| crystal | space group | case | theory | result |
|---|---|---|---|---|
| MgBeSi₂P₄ | I4̄ | - | GAM | computed widest gap near the Fermi level 1.748 eV; computed gap between filled and empty levels 1.748 eV |
| Ta₅Ru₆Cu intermetallic | Immm | neutral vacancy on the Ru sublattice (V_{Ru}) (14-fold site), 24-atom cell, from the pure elements | PBEsol | formation energy 1.55 eV |